Simulation summary

ωB97M-V/SMD//B3LYP-D4 predicts that F⁻-induced Si–Ge bond scission in the SiGe model cluster SiH2(GeH3)-GeH3 in water (4 additional explicit water molecules, 1 M etchant, associative mechanism) (remark: this method missed its lab check) has a ΔE_elec of the reactant complex vs. separated reactants of -25.2 kJ mol⁻¹, an electronic energy of the Si–F bond-forming first transition state with respect to the separated reactants of -4.1 kJ mol⁻¹, an electronic energy of the first intermediate (adduct) relative to the separated reactants of -15.9 kJ mol⁻¹, an E_elec rel. to isolated reactants (2nd intermediate, bond broken, new group on centre) of 6.6 kJ mol⁻¹, a ΔE_elec of I3 relative to the reactant asymptote, bond broken and new group on the central atom of 6.0 kJ mol⁻¹ and an electronic energy change from the separated reactants to the fourth transition state (transfer of hydrogen) of 32.1 kJ mol⁻¹.

ωB97M-V/SMD//B3LYP-D4 gives the aqueous oxidation of the Si-H bond of SiF3-H by peracetic acid with HF (3 further explicit waters, etchant at 1 mol/L, its parts already together, multistep oxidation) (remark: this method missed its lab check) a ΔE_elec of the reactant complex vs. separated reactants of -27.8 kJ mol⁻¹, a ΔE_elec of TS1 (Si–O formation, 3 H transfers) vs. separated reactants of -11.0 kJ mol⁻¹, an electronic energy of the first intermediate (adduct) relative to the separated reactants of -28.4 kJ mol⁻¹, an electronic energy of the second transition state relative to the separated reactants, Si-F forms and H transfer of -11.2 kJ mol⁻¹, an electronic energy change on forming the second intermediate (an adduct) from the isolated reactants of -28.2 kJ mol⁻¹ and an electronic energy of the third transition state relative to the separated reactants (H-O forms, Si-H breaks and O-O breaks) of 9.6 kJ/mol.

ωB97M-V/SMD//B3LYP-D4 predicts that hydrolysis of the B-O bond in B(OH)2-OSi(OH)3 (a borosilicate glass cluster model) by water in aqueous solution (no added explicit waters, c(etchant) = 1 mol dm⁻³, adduct-free direct pathway) (remark: this method missed its lab check) has a ΔE_elec of the reactant complex vs. separated reactants of -23.6 kJ mol⁻¹, an electronic energy of the transition state relative to the separated reactants (B-O forms, B-O breaks and H transfer) of 102.7 kJ/mol and a product complex (PC) electronic energy relative to infinitely separated reactants of -23.0 kJ mol⁻¹.

ωB97M-V/SMD//B3LYP-D4 predicts that the aqueous cleavage of the Si-O bond of Si(OH)3-OB(OH)3⁻ (a cluster model of borosilicate glass) by HF with H3PO4 (associative mechanism, 3 additional explicit waters, preformed etchant complex at 1 mol/L) (remark: this method missed its lab check) has a ΔE_elec of the reactant complex vs. separated reactants of -94.6 kJ mol⁻¹, an electronic energy of the Si–F bond-forming first transition state with respect to the separated reactants of -52.2 kJ mol⁻¹, an electronic energy of the first intermediate (adduct) relative to the separated reactants of -82.4 kJ mol⁻¹, an electronic energy change from the isolated reactants to transition state 2 (hydrogen transfer) of -74.3 kJ mol⁻¹, an electronic energy change on forming the second intermediate (an adduct) from the isolated reactants of -87.8 kJ mol⁻¹ and an electronic energy of TS3 (Si-O bond cleavage) relative to the separated reactants of -81.3 kJ mol⁻¹.

ωB97M-V/SMD//B3LYP-D4 gives the scission of the Si-N bond of Si(OH)3-NHSi(NH2)3 (a Si3N4 model cluster) by OH⁻ in aqueous solution (3 additional explicit water molecules, 1 M etchant, associative mechanism) (remark: this method missed its lab check) a ΔE_elec of the reactant complex vs. separated reactants of -82.4 kJ mol⁻¹, an electronic energy of the Si–O bond-forming first transition state with respect to the separated reactants of -42.5 kJ mol⁻¹, an electronic energy of the first intermediate (adduct) relative to the separated reactants of -71.1 kJ mol⁻¹, an electronic energy change from the isolated reactants to transition state 2 (hydrogen transfer) of -23.5 kJ mol⁻¹, an electronic energy change on forming the second intermediate (an adduct) from the isolated reactants of -51.2 kJ mol⁻¹ and an electronic energy change from the separated reactants to the third transition state, in which the Si–N bond is cleaved and H is transferred of -43.8 kJ mol⁻¹.

ωB97M-V/SMD//B3LYP-D4 predicts that aqueous Si–Si bond cleavage in SiF3-SiH3 (a cluster model of silicon) by H2O with the assistance of NH3 (3 additional explicit water molecules, 1 M etchant, associative mechanism) (remark: this method missed its lab check) has a ΔE_elec of the reactant complex vs. separated reactants of -30.4 kJ mol⁻¹, a ΔE_elec of TS1 (Si–O formation, 2 H transfers) vs. separated reactants of -31.2 kJ mol⁻¹, an electronic energy of the first intermediate (adduct) relative to the separated reactants of -103.9 kJ mol⁻¹, an electronic energy of the second transition state (Si–Si bond breaking) with respect to the isolated reactants of -17.2 kJ mol⁻¹, an E_elec rel. to isolated reactants (2nd intermediate, bond broken, new group on centre) of -28.9 kJ mol⁻¹ and an electronic energy of TS3 (2 H transfers) relative to the separated reactants of -9.3 kJ mol⁻¹.

ωB97M-V/SMD//B3LYP-D4 predicts that the aqueous cleavage of the Ge-Si bond of Ge(SiH3)(OH)2-SiH3 (a cluster model of SiGe) by HF (1 further explicit water, etchant at 1 mol/L, direct path with no adduct) (remark: this method missed its lab check) has a ΔE_elec of the reactant complex vs. separated reactants of -31.7 kJ mol⁻¹, an electronic energy of the transition state relative to the separated reactants, Ge-F forms, Ge-Si breaks and H transfer of 154.0 kJ mol⁻¹ and a product complex (PC) electronic energy relative to infinitely separated reactants of -63.0 kJ mol⁻¹.

ωB97M-V/SMD//B3LYP-D4 predicts that the Ge–Ge bond-breaking reaction between HF2⁻ and Ge(SiH3)2(OH)-GeH3, a cluster model for SiGe, in water (3 more waters included explicitly, 1 mol dm⁻³ etchant, proceeds directly with no adduct) (remark: this method missed its lab check) has a ΔE_elec of the reactant complex vs. separated reactants of -43.7 kJ mol⁻¹, a relative electronic energy of the bond-cleaved intermediate with a new group on the central atom (separated reactants as zero) of 53.1 kJ mol⁻¹ and an electronic energy change from the isolated reactants to transition state 2 (hydrogen transfer) of 70.6 kJ mol⁻¹.

ωB97M-V/SMD//B3LYP-D4 predicts that oxidation of the Ge-H bond of Ge(SiH3)3-H (SiGe cluster model) by H2O2(aq) with F⁻(aq) (extra explicit H2O: 3, etchant: 1 M and preassociated, oxidation: single-step) (remark: this method missed its lab check) has a ΔE_elec of the reactant complex vs. separated reactants of -22.6 kJ mol⁻¹ and a product complex (PC) electronic energy relative to infinitely separated reactants of -378.7 kJ mol⁻¹.

ωB97M-V/SMD//B3LYP-D4 predicts that the aqueous reaction Si(NHSiH3)(NH2)2-NH2 + H3PO4 + H3O⁺ (Si–N cleavage, silicon nitride cluster model) (associative mechanism, 3 additional explicit waters, preformed etchant complex at 1 mol/L) (remark: this method missed its lab check) has a ΔE_elec of the reactant complex vs. separated reactants of -121.0 kJ mol⁻¹, an electronic energy of the Si–O bond-forming first transition state with respect to the separated reactants of -113.6 kJ mol⁻¹, an electronic energy of the first intermediate (adduct) relative to the separated reactants of -189.2 kJ mol⁻¹, an electronic energy change on forming the second intermediate (an adduct) from the isolated reactants of -186.6 kJ mol⁻¹, a relative electronic energy of TS2 (Si-N scission, separated reactants as zero) of -144.9 kJ mol⁻¹ and a product complex (PC) electronic energy relative to infinitely separated reactants of -263.1 kJ mol⁻¹.

ωB97M-V/SMD//B3LYP-D4 gives the aqueous cleavage of the Si-Si bond of Si(SiH3)(OH)2-SiH3 (a cluster model of silicon) by F⁻ (2 further explicit waters, etchant at 1 mol/L, associative path) (remark: this method missed its lab check) a ΔE_elec of the reactant complex vs. separated reactants of -58.1 kJ mol⁻¹, an electronic energy of the Si–F bond-forming first transition state with respect to the separated reactants of -33.8 kJ mol⁻¹, an electronic energy of the first intermediate (adduct) relative to the separated reactants of -55.3 kJ mol⁻¹, an electronic energy of the second transition state (Si–Si bond breaking) with respect to the isolated reactants of -38.8 kJ mol⁻¹, an E_elec rel. to isolated reactants (2nd intermediate, bond broken, new group on centre) of -44.9 kJ mol⁻¹ and an electronic energy of the hydrogen-transfer transition state (TS3) referenced to the infinitely separated reactants of -38.0 kJ mol⁻¹.

ωB97M-V/SMD//B3LYP-D4 gives Al-Sb bond breaking by HCl(aq) in AlSb modeled as an Al(OH)2(H2O)-SbH2 cluster (via initial addition of the incoming ligand to the metal, 1 M etchant as a preformed complex, 3 added explicit waters) (remark: this method missed its lab check; includes the metal's uptake of water; the metal may hold too few waters) a ΔE_elec of the reactant complex vs. separated reactants of -102.0 kJ mol⁻¹, a relative electronic energy of TS2 (Al-Sb scission, separated reactants as zero) of -68.9 kJ mol⁻¹, an electronic energy of the second intermediate relative to the separated reactants (with the bond broken and a new group other than water on the metal) of -104.4 kJ/mol and an electronic energy of the hydrogen-transfer transition state (TS3) referenced to the infinitely separated reactants of -77.8 kJ mol⁻¹.

ωB97M-V/SMD//B3LYP-D4 predicts that the aqueous oxidation of the Si-Si bond of SiH2(OH)-SiH3 (a cluster model of silicon) by H2SO5 (3 further explicit waters, etchant at 1 mol/L, its parts already together, multistep oxidation) (remark: this method missed its lab check) has a ΔE_elec of the reactant complex vs. separated reactants of -36.3 kJ mol⁻¹, an electronic energy of the first transition state (Si–O bond formation with hydrogen transfer) with respect to the isolated reactants of 21.7 kJ mol⁻¹, an electronic energy of INT (adduct) relative to infinitely separated reactants of -6.6 kJ mol⁻¹, an electronic energy of the second transition state relative to the separated reactants (Si-O forms, Si-Si breaks, O-O breaks and 2 H transfers) of 36.7 kJ/mol and a product complex (PC) electronic energy relative to infinitely separated reactants of -584.4 kJ mol⁻¹.

ωB97M-V/SMD//B3LYP-D4 predicts that Ge–O bond cleavage in Ge(OH)3-OSiH3 (a cluster model of SiGe oxide) by aqueous HF2⁻ (no added explicit waters, c(etchant) = 1 mol dm⁻³, via an associative pathway) (remark: this method missed its lab check; with so few waters the separated reactants lie too high, so the etchant seems too reactive) has a ΔE_elec of the reactant complex vs. separated reactants of -48.6 kJ mol⁻¹, an electronic energy of the Ge–F bond-forming first transition state with respect to the separated reactants of -48.2 kJ mol⁻¹, an electronic energy of INT (adduct) relative to infinitely separated reactants of -63.9 kJ mol⁻¹, an electronic energy of the second transition state (Ge–O bond breaking with hydrogen transfer) with respect to the isolated reactants of -32.3 kJ mol⁻¹ and a product complex (PC) electronic energy relative to infinitely separated reactants of -85.8 kJ mol⁻¹.

ωB97M-V/SMD//B3LYP-D4 predicts that the aqueous cleavage of the Si-N bond of Si(OPO(OH)2)(OH)2-NHSiH3 (a cluster model of nitride in phosphoric acid) by OH⁻ with N(CH3)4⁺ (associative mechanism, 3 additional explicit waters, preformed etchant complex at 1 mol/L) (remark: this method missed its lab check) has a ΔE_elec of the reactant complex vs. separated reactants of -175.5 kJ mol⁻¹, an electronic energy of the first transition state (Si–O bond formation with hydrogen transfer) with respect to the isolated reactants of -123.8 kJ mol⁻¹, an electronic energy of INT (adduct) relative to infinitely separated reactants of -189.8 kJ mol⁻¹, a relative electronic energy of TS2 (Si-N scission, separated reactants as zero) of -176.7 kJ mol⁻¹ and a product complex (PC) electronic energy relative to infinitely separated reactants of -212.2 kJ mol⁻¹.

ωB97M-V/SMD//B3LYP-D4 gives H3O⁺-mediated Si–O bond hydrolysis in Si(OSiH3)F2–OSiH3 (SiO2 cluster model) in aqueous solution (microsolvated with 1 extra H2O, 1 mol·L⁻¹ etchant, associative (via adduct)) (remark: this method missed its lab check; with so few waters the separated reactants lie too high, so the etchant seems too reactive) a ΔE_elec of the reactant complex vs. separated reactants of -18.1 kJ mol⁻¹, an electronic energy of the Si–O bond-forming first transition state with respect to the separated reactants of 17.3 kJ mol⁻¹, an electronic energy of the first intermediate (adduct) relative to the separated reactants of 13.9 kJ mol⁻¹, an electronic energy change from the isolated reactants to transition state 2 (hydrogen transfer) of 43.9 kJ mol⁻¹, an electronic energy change on forming the second intermediate (an adduct) from the isolated reactants of 24.2 kJ mol⁻¹ and an electronic energy of the adduct (third intermediate) referenced to the infinitely separated reactants of 22.9 kJ mol⁻¹.